Computed values

Task: estimate the HSE06 hybrid DFT result for a neutral Br vacancy in a sheet of Ac2SiBr2 (35-atom cell).
Answer: largest on-site spin moment 0.040 μB

Task: estimate the r2SCAN meta-GGA result for barium replacing lanthanum in SrLa₂O₄ (Cmcm) (12.5% Ba substitution) (remark: doubtful: the cells may differ in a second way, such as a distortion that only some of them made, so their differences needn't come from the stated change).
Answer: largest on-site spin moment 0.206 μB

Q: What does mTASK give for zircon gadolinium orthovanadate?
A: The largest on-site spin moment is 6.775 μB.

Q: What does sX-LDA give for LaMnOTe2 (C2/m) (remark: not the ground state)?
A: The largest on-site spin moment is 4.653 μB.

Q: What does SOGGA give for Ag₂Cr₃TaS₈ (P2/m) (remark: not the ground state)?
A: The largest on-site spin moment is 2.836 μB.

Q: What does HSE06 hybrid DFT give for double perovskite barium holmium niobate (110) (5.9 Å thick)?
A: The largest on-site spin moment is 3.911 μB.

Task: estimate the HISS result for CoCr₂Se₄ (C2/m).
Answer: largest on-site spin moment 3.259 μB

Q: What does r2SCAN meta-GGA give for thallium manganese trichloride (010) (Pnma) (3.8 Å thick)?
A: The largest on-site spin moment is 4.407 μB.

Q: What does HISS give for niobium replacing silicon in β-NaFeO2-type magnesium silicon nitride (1-in-8 replacement) (remark: doubtful: differences from other cells or methods may come from unequal k-meshes, smearings or other settings)?
A: The largest on-site spin moment is 0.517 μB.

Task: estimate the HSE06 hybrid DFT result for Nb substituting for Al (6-fold site) in θ-Al2O3 (C2/m) (1 in 12) (remark: doubtful: differences from other cells or methods may come from unequal k-meshes, smearings or other settings).
Answer: largest on-site spin moment 1.118 μB

Q: What does r²SCAN+rVV10 give for an ultrathin sheet of YFeF₆?
A: The largest on-site spin moment is 4.180 μB.

Q: What does HSE06 hybrid DFT give for a (010)-cut slab of LiFePb₂O₆ (≈8-Å-thick layer, indices in the ordered crystal's lattice basis) (remark: not the ground state)?
A: The largest on-site spin moment is 3.466 μB.

Task: estimate the rVV10 result for an ultrathin sheet of NiV₂F₁₂ (P1̄) (1L).
Answer: largest on-site spin moment 1.683 μB

Task: estimate the r2SCAN meta-GGA result for germanium replacing arsenic in BaTa₂As₂O₁₁ (R3̄m) (12.5% Ge substitution) (remark: doubtful: the cell's symmetry or starting geometry may have kept it from a lower structure).
Answer: largest on-site spin moment 0.477 μB

Task: estimate the PBEsol+SOC result for fluorite neptunium(IV) oxide.
Answer: largest on-site spin moment 2.743 μB and largest orbital moment magnitude on any atom 2.398 μB

Task: estimate the HSE06+D3(BJ) result for an ultrathin sheet of Mn₂CoO₆ (P3̄1m) (thickness of 2 layers).
Answer: largest on-site spin moment 2.807 μB

Task: estimate the DFT (PBEsol) result for a neutral vacancy on the indium sublattice (site 3 of 8) in ordered InP₀.₃₇₅As₀.₆₂₅ (R3m) (48-site supercell).
Answer: largest on-site spin moment 0.184 μB

Task: estimate the TASK result for fluorine replacing oxygen (site 2 of 4) in JBW-type silicon dioxide (1-in-24 replacement) (remark: doubtful: the cell's symmetry or starting geometry may have kept it from a lower structure).
Answer: largest on-site spin moment 0.117 μB

Q: What does r2SCAN meta-GGA give for fergusonite cerium orthoniobate (010) (5.6 Å thick)?
A: The largest on-site spin moment is 0.949 μB.

Q: What does r2SCAN meta-GGA give for a neutral vacancy on the rubidium sublattice in rubidium copper trichloride (I4/mmm) (40-site supercell) (remark: doubtful)?
A: The largest on-site spin moment is 0.294 μB.

Q: What does HISS give for K₂MnI₅ (100) (I4mm) (4.2 Å thick)?
A: The largest on-site spin moment is 4.430 μB.

Q: What does HSE06 hybrid DFT give for a (001) film of NdTeCl (about 8 Å thick)?
A: The largest on-site spin moment is 2.872 μB.

Q: What does HSE06 hybrid DFT give for FrVTe₂ (001) (C2/c) (5.6 Å thick)?
A: The largest on-site spin moment is 2.274 μB.

Q: What does r²SCAN+rVV10 give for a neutral vacancy on the cesium sublattice (next to 2 Br and 4 Cl) in ordered CsCl₀.₇₅Br₀.₂₅ (Pm3̄m) (32-site supercell)?
A: The largest on-site spin moment is 0.168 μB.